First-principles data

GaN(0001) surface precovered with 3/4 ML NH<sub>2</sub> and 1/4 ML NH<sub>3</sub> atop Ga, with 7.6 HF per nm² then adsorbed, periodic surface cell, 1.05 nm² in area by HSE06//r2SCAN+rVV10 (remark: the polar slab has an unscreened field) => valence band edge of the top half of the slab, referenced to the vacuum level -6.37 eV, lowest empty level of the top half of the slab, measured from vacuum -2.22 eV
gaseous NbCl5(thf)⁻, doublet, anion of: pentachloro(tetrahydrofuran)niobium by ωB97X-D3(BJ) => minimum center–ligand bond length r(Nb–Cl) 2.342 angstrom, longest Nb(center)–Cl(ligand) distance 2.410 angstrom, R_Nb–O 2.232 angstrom, minimum Cl-Nb-Cl angle 89 deg, maximum bond angle θ(Cl-Nb-Cl) 173 deg, smallest angle subtended at niobium by its chlorine and oxygen neighbours 83 deg
RuO4 adsorbed on bare Si0.5Ge0.5(100), with buckled dimers (p(2×2)), coverage 0.82 per nm², reacted: split into RuO (on Ge and Si), 2 × O (on Ge and Si) and O (on Si), 3 Ru-O bonds opened by rev-vdW-DF2//r2SCAN+rVV10 (remark: the same calculation in r2SCAN+rVV10 missed its lab check; one random arrangement of the alloy; other products may be lower) => reaction energy for chemisorption from the gas, with reaction at the surface (negative = exothermic) -6.68 eV
the gas-phase ligand exchange Al(C2H5)Cl2 + Zn(C2H5)2 → Al(C2H5)2Cl + Zn(C2H5)Cl by PW6B95-D3(BJ)//ωB97X-D3(BJ) (remark: not checked against measurements) => Δ<sub>r</sub>H(298 K) -6.8 kJ/mol
single Cu adatom at an A step (with a square microfacet) of Os(0001) by transition-state theory on r2SCAN+rVV10 (remark: this method missed its lab check on barriers) => per-path rate constant for interlayer hopping down the step at 25 °C 4.9e+07 s⁻¹, per-path rate constant for interlayer hopping down the step at 100 °C 4.3e+08 s⁻¹, per-path rate constant for interlayer hopping down the step at 250 °C 5.1e+09 s⁻¹, per-path rate constant for interlayer hopping down the step at 400 °C 2e+10 s⁻¹
the reaction Sc(cyclo[C(CH2)CHCHCHCH])(MeCp)2* → Sc(MeCp)2* + cyclo[C(CH2)CHCHCHCH]* on Al/Sc-terminated Al3Sc(111) by harmonic transition-state theory on optB88-vdW//rev-vdW-DF2 (remark: the same calculation in rev-vdW-DF2 missed its lab check on barriers; a bond is so stretched that an adsorbate may be little more than its pieces; an adsorbate's ring lies on the surface, and has nearly left its metal; the surface itself rearranges) => log10 of the forward rate constant in s⁻¹ at 200 °C 9.2, log10 of the forward rate constant in s⁻¹ at 300 °C 9.9, log10 of the forward rate constant in s⁻¹ at 400 °C 10.3
4H-SiC(000-1) that is otherwise covered with H, reaction BH3(g) → BH2* + H* (dissociative adsorption) at two neighbouring top atoms (bare C and bare C), slab model with a 0.98 nm² lateral cell by HSE06-D3(BJ)//r2SCAN+rVV10 (remark: not checked against measurements; its electronic state is in doubt) => pre-reaction adsorption energy, negative when bound -1.09 eV
cubic TiN (titanium(III) nitride) [Fm-3m], open step (edge ∥ [11-2]) on the (111) surface (N termination), unreconstructed single-layer step, from vicinal (243) with terrace width 8.9 Å, most stable edge termination in PBEsol at midpoint chemical potentials, its lowest-coordinated atom being 3-fold coordinated N, deficient by 1 N per period relative to the bulk and terraces, for the 4-fold coordinated N atom (2.53 Å cutoff) by PBEsol => outward displacement from the bulk position normal to the vicinal surface -0.12 angstrom, average bond length change relative to bulk -3.9 %
Mo [Im-3m], Cu-F pair (Cu on Mo's site and F off-centre on a vacant Mo site), 108-site supercell, 3.29 Å apart, on lattice sites 2.73 Å apart, sharing 1 host neighbour, F beside 5 Mo by r2SCAN => excess relaxation volume of the pair over the two separated defects combined 0.0 Å3, max. displacement of a matrix atom 0.10 angstrom, QTAIM atomic charge q(Cu) -0.38 e, shortest copper-molybdenum distance 2.70 angstrom, off-centre shift of copper relative to its lattice site 0.13 angstrom, QTAIM atomic charge q(F) -0.80 e
a-In–Ga–Zn–O with cation ratio In:Ga:Zn = 3:2:1, O atom (of a hydroxyl; neighbours Zn at 2.05 Å (which has 5 O), In at 2.16 Å (6 O), In at 2.63 Å (6 O); H at 0.975 Å; 0.97 Å from the defect) at interstitial H (charge +1; as a hydroxyl; nearest metals Zn at 2.4 Å, Ga at 2.5 Å, In at 2.6 Å, In at 2.9 Å and Ga at 3.0 Å) by r2SCAN with a full core hole (remark: such values missed their lab check; a learned potential made the glass) => chemical shift of the O K absorption edge onset vs. the same atom with the defect absent 1.63 eV, defect-induced shift of the same atom's O K-edge absorption centroid 0.87 eV
aluminum- and scandium-doped Pca2_1 HfO<sub>2</sub> with the two dopants on 3.12% and 3.12% of the cation sites respectively and 1.56% of the O sites vacant for charge compensation, stress-free, one Hf<sub>30</sub>AlScO<sub>63</sub> SQS, monodomain, 1 = long axis, 3 = polarization direction with fluorite as the nonpolar reference by LDA (remark: not checked against measurements) => e<sub>33</sub> -1.58 C m⁻², e<sub>31</sub> -1.06 C m⁻², e<sub>32</sub> -1.23 C m⁻², e<sub>15</sub> -0.07 C m⁻², e<sub>24</sub> 0.66 C m⁻²
protonolysis reaction SiHCl<sub>2</sub>OH(g) + H<sub>2</sub>O(g) → SiCl<sub>2</sub>(OH)<sub>2</sub>(g) + H<sub>2</sub>(g) by ωB97X-D3(BJ) => Δ<sub>r</sub>S(298 K, 1 bar) -28.5 J/(mol K), ΔZPVE from reactants to products -15.1 kJ/mol
gas-phase dissociation BH(iPr)2 → BH(iPr) + iPr by ωB97M-V//ωB97X-D3(BJ) (remark: not checked against measurements) => bond dissociation energy D_0 4.19 eV
loss of one Br atom from adsorbed SiBr<sub>2</sub>I<sub>2</sub> to the surface, forming SiBrI<sub>2</sub>* and Br*, on Si-terminated Mo<sub>5</sub>Si<sub>3</sub>(110) by r2SCAN+rVV10//rev-vdW-DF2 (remark: the same calculation in rev-vdW-DF2 missed its lab check; a much lower path may exist; DFT didn't follow the whole path) => activation energy (E<sub>a</sub>) relative to the adsorbed reactant state 1.76 eV, energy of the activated complex relative to the reactant in the gas phase -0.65 eV
inward diffusion of F at the Al-terminated θ-CuAl2(001) surface, the most weakly bound atom of an adsorbed layer of 9.6 F atoms/nm² (7 per cell), with the others left on the surface, from its most stable site up to 2.15 Å deep to that 2.15 to 5 Å deep by BEEF-vdW on rescaled rev-vdW-DF2 geometries (remark: not checked against measurements; the layer reconstructs the surface, and other reconstructions may be lower; a whole plane shifted sideways, so it may depend on the slab's size; metastable, as a structure with a displaced host atom lies lower; a lower minimum on the outer side makes the barrier from there higher; the saddle leads to a state with a displaced host atom) => overall ΔE‡ (no ZPE correction) 0.59 eV
trigonal W<sub>2</sub>C (tungsten hemicarbide) [P-31m], O at a vacancy trap on the C sublattice, energetically preferred site on the C sublattice by PBEsol on rescaled r2SCAN geometries (remark: not checked against measurements; includes the vacancy's move to another kind of site) => log₁₀(N<sub>vac</sub>/N<sub>host</sub>) for a trapped O fraction of 0.5 at T = 100 °C -11.5, log₁₀(N<sub>vac</sub>/N<sub>host</sub>) for a trapped O fraction of 0.5 at T = 400 °C -6.6, log₁₀(N<sub>vac</sub>/N<sub>host</sub>) for a trapped O fraction of 0.5 at T = 800 °C -4.3